Calculated properties

| crystal | symmetry | method | remark | energy of formation [eV/atom] |
|---|---|---|---|---|
| CsRbCu2F6 | I422 | r²SCAN+SOC | - | -2.30 |
| Ag2Sn3PbAs6 | P1 | MACE-MPA-0 (machine-learned potential) | - | 0.02 |
| AgCSe3 | R-3c | DFT-r2SCAN | - | 0.37 |
| Sr4O2TeSe | Amm2 | MACE-MPA-0 (machine-learned potential) | - | -2.29 |
| Ta7NbC4 | Pm | SCAN | doubtful: it includes the strain energy of another functional's geometry | -0.61 |
| MgSnSi2O6 | R-3 | r²SCAN+rVV10 | - | -2.57 |
| Ta12Os3Ir | I4/mmm | BEEF-vdW | doubtful: it includes the strain energy of another functional's geometry | -0.28 |
| PtAgRu6 | P4/mmm | DFT (LDA) | doubtful: it includes the strain energy of another functional's geometry | 0.34 |